Simulation summary

gaseous Ru(CO)2(CNMe)⁺, doublet, cation of: dicarbonyl(methyl isocyanide)ruthenium by ωB97X-D3(BJ) -> highest Hirshfeld spin population on one carbonyl ligand 0.01, Hirshfeld spin population on the methyl isocyanide ligand 0.01
gaseous W(CO)4(NH3)⁺, doublet, cation of: amminetetracarbonyltungsten by ωB97X-D3(BJ) -> highest Hirshfeld spin population on one carbonyl ligand 0.18, Hirshfeld spin population on the ammine ligand 0.02
gaseous W(CO)5(PH3)⁻, doublet, anion of: pentacarbonyl(phosphine)tungsten by ωB97X-D3(BJ) (remark: the ion is at best metastable) -> highest Hirshfeld spin population on one carbonyl ligand 0.21, Hirshfeld spin population on the phosphine ligand 0.20
gaseous Ru(CO)2(CNMe)⁻, doublet, anion of: dicarbonyl(methyl isocyanide)ruthenium by ωB97X-D3(BJ) -> highest Hirshfeld spin population on one carbonyl ligand 0.16, Hirshfeld spin population on the methyl isocyanide ligand 0.10
gaseous CoH(CO)2, name: dicarbonylhydridocobalt by ωB97X-D3(BJ) -> highest Hirshfeld spin population on one carbonyl ligand 0.01
gaseous Rh(CO)2(NO)⁺, doublet, cation of: dicarbonyl(nitrosyl)rhodium by ωB97X-D3(BJ) -> highest Hirshfeld spin population on one carbonyl ligand 0.04, Hirshfeld spin population on the nitrosyl ligand 0.79
gaseous Fe(CO)4(CNMe)⁺, doublet, cation of: tetracarbonyl(methyl isocyanide)iron by ωB97X-D3(BJ) -> highest Hirshfeld spin population on one carbonyl ligand 0.03, Hirshfeld spin population on the methyl isocyanide ligand 0.02
gaseous Ru(CO)3(NMe3)⁺, doublet, cation of: tricarbonyl(trimethylamine)ruthenium by ωB97X-D3(BJ) -> highest Hirshfeld spin population on one carbonyl ligand 0.01, Hirshfeld spin population on the trimethylamine ligand 0.02
gaseous Ru(CO)3(PH3)⁻, doublet, anion of: tricarbonyl(phosphine)ruthenium by ωB97X-D3(BJ) -> highest Hirshfeld spin population on one carbonyl ligand 0.14, Hirshfeld spin population on the phosphine ligand 0.11
gaseous Ru(CO)3(tBu-dad)⁺, doublet, cation of: tricarbonyl(1,4-di-tert-butyl-1,4-diazabutadiene)ruthenium by ωB97X-D3(BJ) -> highest Hirshfeld spin population on one carbonyl ligand 0.07, Hirshfeld spin population on the 1,4-di-tert-butyl-1,4-diazabutadiene ligand 0.20
gaseous Mo(CO)4(PF3)⁺, doublet, cation of: tetracarbonyl(trifluorophosphine)molybdenum by ωB97X-D3(BJ) -> highest Hirshfeld spin population on one carbonyl ligand 0.11, Hirshfeld spin population on the trifluorophosphine ligand 0.03
gaseous Ir(CO)2(NO)⁺, doublet, cation of: dicarbonyl(nitrosyl)iridium by ωB97X-D3(BJ) -> highest Hirshfeld spin population on one carbonyl ligand 0.05, Hirshfeld spin population on the nitrosyl ligand 0.78
gaseous Pt(CO)2(NCMe)⁺, doublet, cation of: (acetonitrile)dicarbonylplatinum by ωB97X-D3(BJ) -> highest Hirshfeld spin population on one carbonyl ligand 0.12, Hirshfeld spin population on the acetonitrile ligand 0.06
gaseous Mo(CO)2(N2)⁺, quartet, cation of: dicarbonyl(dinitrogen)molybdenum by ωB97X-D3(BJ) (remark: a ground state's spin is unsure) -> highest Hirshfeld spin population on one carbonyl ligand 0.14, Hirshfeld spin population on the dinitrogen ligand 0.06
gaseous Ni(CO)3(py)⁺, doublet, cation of: tricarbonyl(pyridine)nickel by ωB97X-D3(BJ) -> highest Hirshfeld spin population on one carbonyl ligand 0.03, Hirshfeld spin population on the pyridine ligand 0.04
gaseous MnBr(CO)3⁻, doublet, anion of: bromotricarbonylmanganese by ωB97X-D3(BJ) -> highest Hirshfeld spin population on one carbonyl ligand 0.04